Simulation summary

## NbS2/monolayer WS2
r2SCAN+rVV10 results
ideal work of separation (unrelaxed): 0.310 J/m^2
interfacial separation d_int: 3.28 angstrom
contact work function: 6.293 eV
vacuum level with the sheet relative to that without it: -0.493 eV

## NbSe2/monolayer MoSe2
r2SCAN+rVV10 results
ideal work of separation (unrelaxed): 0.309 J/m^2
interfacial separation d_int: 3.401 angstrom
contact work function: 5.806 eV
vacuum level with the sheet relative to that without it: -0.337 eV

## Ta(110)/monolayer α-In2Se3 (octahedral In down)
r2SCAN+rVV10 results
remark: the sheet didn't stay whole
ideal work of separation (unrelaxed): 6.168 J/m^2
interfacial separation d_int: 1.934 angstrom
contact work function: 4.976 eV
vacuum level with the sheet relative to that without it: -0.223 eV

## NiSi2(110)/monolayer MoTe2
r2SCAN+rVV10 results
ideal work of separation (unrelaxed): 0.397 J/m^2
interfacial separation d_int: 3.41 angstrom
contact work function: 4.837 eV
vacuum level with the sheet relative to that without it: -0.332 eV